Simulation summary

crystal  symmetry  case  functional  remark  ∫(ρ↑ − ρ↓) dV over the atom's Voronoi cell [electrons]
3C-SiC  F$\bar{4}$3m, #216  vanadium-on-Si substitution, 3C polytype, charge 0, spin 1/2, about D2d symmetry, nucleus: V with 4 C at 1.96 Å, part of the defect and with the most spin  PBEsol on HSE06 geometries  not a gapped ground state in this method  0.674
HfO2  Pca21  F on O's site next to interstitial H, charge -1, spin 1/2, on the O site with 3 Hf at a mean 2.10 Å, about C1 symmetry, nucleus: F with 1 H at 2.09 Å and 4 Hf at 2.09 to 2.67 Å, part of the defect, 2.54 Å from the atom with the most spin  r2SCAN on HSE06 geometries  this charge is never the stable one; the electron may be partly the host's own  0.037